Computed values

Formula & Symmetry & System & Functional & Remark & Result & expt. \\
\hline
cubic perovskite KTO & - & strained +1.2% in shear between [001] and [110] & HSEsol & - & frequency of the lowest Γ-point optical mode (negative values denote imaginary frequencies) 74.07 cm-1 & - \\
Cd$_{4}$In$_{6}$O$_{12}$Te & I-43m & - & r2SCAN & - & highest zone-center phonon frequency of the computed cell 642.0 cm-1 & - \\
AgScSe$_{3}$Zn & Cm & - & LDA & - & mean atomic volume 24.5 Å3/atom & - \\
Ag$_{2}$Cu & I4/mmm & - & r2SCAN & - & basal-plane resistivity scaling figure of merit (ρ$_{0λ}$) 8.237 10⁻¹⁶ Ω m²; out-of-plane (c-axis) ρλ product 8.521 10⁻¹⁶ Ω m² & - \\
CoW & P4/mmm & - & r2SCAN & - & D(E) averaged from about 0.2 eV below to about 0.2 eV above E$_{F}$ 0.508 states/eV per atom; mean Fermi velocity ⟨v$_{F}$⟩ 6.029 10⁵ m/s; intraband plasma frequency ω$_{p}$ (isotropic average) 6.600 eV; in-plane Drude plasma frequency 7.065 eV; free-carrier plasma energy in the c direction 5.554 eV; direction-averaged ρλ 7.797 10⁻¹⁶ Ω m² & - \\
Cu$_{2}$Ge$_{2}$Sr & I4/mmm & - & PET-OMat-S (machine-learned potential) & - & mean atomic volume 18.8 Å3/atom & - \\
AlHfSi & Fdd2 & - & PBEsol & - & D(E) averaged from about 0.2 eV below to about 0.2 eV above E$_{F}$ 0.725 states/eV per atom; intraband plasma frequency ω$_{p}$ (isotropic average) 4.997 eV; direction-averaged ρλ 10.37 10⁻¹⁶ Ω m² & - \\
Ca2CdZnO4 & I-42m & - & PET-OMat-S (machine-learned potential) & doubtful: it relaxed to a cell whose proportions differ from the given one's by over 8%; without LO-TO splitting & highest phonon wavenumber at q = 0 (without LO–TO splitting) 467 cm-1 & - \\
foordite (tin niobate) & - & uniaxial [100] strain of -1.2% & r2SCAN & - & largest O–ligand distance in the first coordination shell 2.211 Å; average transverse strain 0.304 % & - \\
Cu$_{2}$O$_{2}$S$_{2}$ScY & P4mm & - & r²SCAN+D3(BJ)-ATM & - & theoretical E$_{g}$ 1.81 eV & - \\
LaMnSi & P4/nmm & - & rSCAN & - & total magnetic moment per atom 0.66 Bohr magnetons per atom & saturation moment per atom = 0.08 μB (PbFCl type) \\
PbSe$_{3}$SnZn & P3m1 & - & PBEsol & - & formation energy -0.43 eV atom⁻¹ & - \\
BaBr$_{2}$O$_{4}$ & Ccce & - & PBEsol+D3(BJ) & doubtful: it relaxed to a cell whose proportions differ from the given one's by over 8% & formation energy -1.15 eV atom⁻¹ & - \\
CdF$_{6}$ScTl & P312 & at the lattice parameters of CsScCdF$_{6}$ & HSE06 & - & frequency of the lowest Γ-point optical mode (negative values denote imaginary frequencies) 22.41 cm-1 & - \\
CuNaSe & Cmcm & - & HSE06 & - & theoretical E$_{g}$ 2.53 eV & - \\
BaGa$_{2}$Ni$_{3}$ & P6/mmm & - & MACE-MPA-0 (machine-learned potential) & without LO-TO splitting & highest phonon wavenumber at q = 0 (without LO–TO splitting) 179 cm-1 & - \\